At the r2SCAN meta-GGA level, CaSc3Al8 (space group P3m1) shows an E_f of -0.5 eV/atom. According to r2SCAN+rVV10, CsAcS2 (space group R-3m) has an E_f of -2.2 eV/atom. At the r2SCAN meta-GGA level, RhPd3Pt3 (space group R-3) shows an E_f of 0.0 eV/atom. At the r2SCAN meta-GGA level, Sr3Ag4In4 (space group Immm, No. 71) shows an E_f of -0.4 eV/atom. According to r2SCAN meta-GGA, Sr3Ir2Ge4 (space group C2/m, No. 12) has an E_f of -0.7 eV/atom. According to r2SCAN+U, Mg30FeCrO32 (space group Pmmm) has an E_f of -2.9 eV/atom. According to r2SCAN+rVV10, Rb2NaTlCl6 (space group P2_1/c, No. 14) has an E_f of -1.8 eV/atom. According to r2SCAN meta-GGA, scheelite-type europium orthovanadate has an E_f of -3.0 eV/atom.